With r²SCAN, we obtain for V2HF3 (space group Amm2, #38) a compression modulus of 93 GPa. Calculations on Rb3LiMn2ScF11 (space group C2/m) with r2SCAN+U yield a compression modulus of 54 GPa. Calculations on Mn3MoO6 (space group R-3, #148) with r²SCAN yield a magnetic moment of 0.00 μB/atom. With r²SCAN, we obtain for VNi8Si2 (space group Immm, #71) a volume per atom of 11.0 Å³/atom.